Crystal & Symmetry & Case & Theory & Average outward displacement of the defect's nearest neighbors [Å] & Maximum host-atom displacement Δr_max [Å] \\
\hline
hexagonal Sc6NiGa2 & P-62m & neutral Ni-on-Sc antisite (NiSc) (13-fold site), 27-atom cell & DFT-r2SCAN & -0.073 & 0.158 \\